r2SCAN+rVV10 gives a free-standing (001) film of 6 cation layers cut from monoclinic (P21/c) HfO2 (2×1 cell, bare, doped with 2 Y for Hf and 1 O vacancy per 53 Å² cell, dopants in the second cation layer) (remark: not checked against measurements; includes a move of the O vacancy to the surface) an average ECN of Y of 6.05, an avg. bond length (Y) of 2.245 Å, a mean Y Bader charge of 2.22 e, a shortest interatomic distance d(Y–Y) of 3.38 Å, a shortest Y–V_O distance of 3.88 Å and an average change in bond vectors far from the dopants of 0.03 Å. r2SCAN+rVV10 predicts that a free-standing (101) slab of tetragonal (P42/nmc) Hf0.5Zr0.5O2 with 6 cation layers (indexed on a 3.6 × 3.6 × 5.2 Å cell, Hf and Zr in alternate planes, bare, doped with 2 Y for Hf and 1 O vacancy per 45 Å² cell, dopants in the middle layers) (remark: not checked against measurements; the doped film is only metastable) has an average ECN of Y of 7.3, an avg. bond length (Y) of 2.314 Å, a mean Y Bader charge of 2.25 e, a shortest interatomic distance d(Y–Y) of 3.54 Å, a shortest Y–V_O distance of 4.09 Å and an average change in bond vectors far from the dopants of 0.13 Å.